{"formula": "monoclinic La₆AsS₅", "sg": "C2/m, monoclinic", "xc": "r2SCAN meta-GGA", "ΔE_f [eV per atom]": -2.35}
{"formula": "trigonal La₄IrCu₂Si₃HI", "sg": "P3m1, trigonal", "xc": "r2SCAN meta-GGA", "ΔE_f [eV per atom]": -0.88}
{"formula": "tetragonal CaIrSi", "sg": "P4/nmm, tetragonal", "xc": "DFT (PBEsol)", "ΔE_f [eV per atom]": -0.82}
{"formula": "RhPtP", "sg": "F-43m", "xc": "r2SCAN meta-GGA", "ΔE_f [eV per atom]": -0.59}
{"formula": "tetragonal K₄₀Cu₈PtO₁₆Se₇", "sg": "I4/mmm, tetragonal", "xc": "HSEsol", "ΔE_f [eV per atom]": -1.10}
{"formula": "orthorhombic Cs₂CuTaSe₄", "sg": "Fddd, orthorhombic", "xc": "r2SCAN+rVV10", "ΔE_f [eV per atom]": -1.16}
{"formula": "orthorhombic LiRaBiTe₃", "sg": "Cmcm, orthorhombic", "xc": "r2SCAN+rVV10", "ΔE_f [eV per atom]": -1.09}
{"formula": "Fe5Si3", "sg": "Cmmm", "xc": "r2SCAN meta-GGA", "ΔE_f [eV per atom]": -0.21, "lab value": "Fe5Si3 (P63/mcm): formation enthalpy = -245 kJ/mol (298 K)"}